Calculated properties

[r²SCAN] OsAl (#221), K diffusing by the vacancy mechanism, replacing osmium, with an osmium-site vacancy as its partner: Bader charge of K (in the lowest state) = 0.48 e, magnetic moment of K (in the lowest state) = 0 μB, relaxation volume (in the lowest state) = 12.7 Å³, shortest K-Al distance (in the lowest state) = 2.68 Å, shortest K-Os distance (in the lowest state) = 3.06 Å
[r²SCAN] Nb4N3 (I4/mmm), K on Nb's site, the lowest of the inequivalent sites: Bader charge of K = 0.59 e, magnetic moment of K = 0 μB, relaxation volume = 6.8 Å³, shortest K-N distance = 2.37 Å, shortest K-Nb distance = 2.99 Å
[r²SCAN] ruthenium monosilicide (RuSi) (#221), K diffusing by the vacancy mechanism, replacing silicon, with a silicon-site vacancy as its partner: Bader charge of K (in the lowest state) = 0.47 e, magnetic moment of K (in the lowest state) = 0 μB, relaxation volume (in the lowest state) = 4.0 Å³, shortest K-Ru distance (in the lowest state) = 2.68 Å, shortest K-Si distance (in the lowest state) = 2.92 Å
[r²SCAN] additional potassium atom in the amorphous W50Si20N30 matrix, largest-void insertion with ionic relaxation, mean of the per-site values (remark: a learned potential made the glass): Bader charge of K (at rest) = 0.64 e, Bader volume of K (at rest) = 13.6 Å³, magnetic moment of K (at rest) = 0 μB, distance from K to its nearest atom (at rest) = 2.48 Å